Simulation summary

We ran G0W0@ωB97X-D3(BJ)//ωB97X-D3(BJ) on gaseous Ir(Me-amd)(CO)2 (name: dicarbonyl(N,N'-dimethylacetamidinato)iridium) (remark: not checked against measurements) and found that its ionisation energy of occupied level 13, counted from the highest, degenerate levels grouped is 15.2 eV, its ionisation energy of occupied level 14, counted from the highest, degenerate levels grouped is 15.7 eV, its ionisation energy of occupied level 15, counted from the highest, degenerate levels grouped is 15.8 eV, its ionisation energy of occupied level 16, counted from the highest, degenerate levels grouped is 15.9 eV, its ionisation energy of occupied level 17, counted from the highest, degenerate levels grouped is 16.8 eV and its ionisation energy of occupied level 18, counted from the highest, degenerate levels grouped is 17.7 eV. When gaseous ZrCpBr (name: bromo(cyclopentadienyl)zirconium) is calculated with G0W0@ωB97X-D3(BJ)//ωB97X-D3(BJ) (remark: not checked against measurements), the ionisation energy of occupied level 13, counted from the highest, degenerate levels grouped is 23.0 eV, the ionisation energy of occupied level 14, counted from the highest, degenerate levels grouped is 27.4 eV, the ionisation energy of occupied level 15, counted from the highest, degenerate levels grouped is 35.5 eV and the ionisation energy of occupied level 16, counted from the highest, degenerate levels grouped is 36.6 eV.